Simulation summary

Task: estimate the r2SCAN+rVV10 result for the reaction O-SiH3* + Me2NNH2 → O-SiH2(NHNMe2)* + H2 (co-reactant's ligand exchange; following O-H* + SiH3(NiPr2) → O-SiH3* + HNiPr2; the grafted Si is bonded to one O of the surface) on α-cristobalite SiO₂(101) with a single-silanol surface concentration of 4.9 × 10¹⁴ cm⁻² (in-plane supercell area of 1.63 nm²).
Answer: lower bound on the magnitude of the TS imaginary frequency 685 cm-1